AuBiSb (C2)
functional: r2SCAN+rVV10
EFG Vzz (Au): 25.8 ×10²¹ V/m²
Au quadrupolar asymmetry parameter ηQ: 0.11
magnitude of CQ(Au): 341 MHz
frequency of the uppermost Au NQR line: 171 MHz

Sc5RhPt2 (Pbam)
functional: r²SCAN
EFG Vzz (Pt): -28.6 ×10²¹ V/m²
Pt quadrupolar asymmetry parameter ηQ: 0.86

FeIrCl₆ (iron iridium chloride) (P3̄1c)
functional: r2SCAN+U+rVV10
EFG Vzz (Ir): 0.22 ×10²¹ V/m²
Ir quadrupolar asymmetry parameter ηQ: 0.00
magnitude of CQ(Ir): 4.25 MHz
frequency of the uppermost Ir NQR line: 2.12 MHz

intermetallic Y₃Ir₂AuZn₃ (P6̄2m)
functional: r²SCAN
EFG Vzz (Au): 12.5 ×10²¹ V/m²
Au quadrupolar asymmetry parameter ηQ: 0.00
magnitude of CQ(Au): 165 MHz
frequency of the uppermost Au NQR line: 82.5 MHz

intermetallic CaScMgPt₂ (I4̄m2)
functional: r²SCAN
EFG Vzz (Pt): -23.4 ×10²¹ V/m²
Pt quadrupolar asymmetry parameter ηQ: 0.66

intermetallic Co₃Ir (I4/mmm)
functional: r²SCAN
EFG Vzz (Ir): 2.27 ×10²¹ V/m²
Ir quadrupolar asymmetry parameter ηQ: 0.00
magnitude of CQ(Ir): 44.7 MHz
frequency of the uppermost Ir NQR line: 22.4 MHz

HgIn2Ga2Cl6 (P-1)
functional: r2SCAN+rVV10
EFG Vzz (Hg): -3.02 ×10²¹ V/m²
Hg quadrupolar asymmetry parameter ηQ: 0.81
magnitude of CQ(Hg): 28.3 MHz
frequency of the uppermost Hg NQR line: 15.6 MHz

Sr₂IrNbO₆ (strontium iridium niobium oxide) (C2/m)
functional: r²SCAN
EFG Vzz (Ir): -0.64 ×10²¹ V/m²
Ir quadrupolar asymmetry parameter ηQ: 0.39

IrPS (P2₁3)
functional: r²SCAN
EFG Vzz (Ir): -5.56 ×10²¹ V/m²
Ir quadrupolar asymmetry parameter ηQ: 0.00
magnitude of CQ(Ir): 110 MHz
frequency of the uppermost Ir NQR line: 54.8 MHz

intermetallic Sr₂Au₃Sn₆ (P6̄2m)
functional: r²SCAN
EFG Vzz (Au): -6.19 ×10²¹ V/m²
Au quadrupolar asymmetry parameter ηQ: 0.62

intermetallic YRhIr (Imma)
functional: r²SCAN
EFG Vzz (Ir): -18.8 ×10²¹ V/m²
Ir quadrupolar asymmetry parameter ηQ: 0.17

intermetallic Sc₅PdPt₂ (Pbam)
functional: r²SCAN
EFG Vzz (Pt): 27.2 ×10²¹ V/m²
Pt quadrupolar asymmetry parameter ηQ: 0.95